DFT results

1. a regular As-As bond near the interface of Al2O3 on As-terminated GaAs(001), 1.0 Å into the GaAs from interface 1, the upper As-terminated (001) face of GaAs against Al2O3, at a site bonded to 1 As + 2 Ga: HSE06 (remark: one site in one model; shallow levels aren't counted) thermodynamically stable charge state for all Fermi levels in the GaAs gap 0.00 e